{"formula": "low-density amorphous structure of InGaZnO4 at 4.75 grams per cubic centimetre", "case": "Zn atom (bonded to 5 O at 1.90 to 2.37 Å), quenched, defect-free, sample ID 2", "xc": "LAK on r2SCAN geometries", "remark": "such values missed their lab check; a learned potential made the glass", "⁶⁷Zn NQCC (C_Q) [MHz]": 16.2}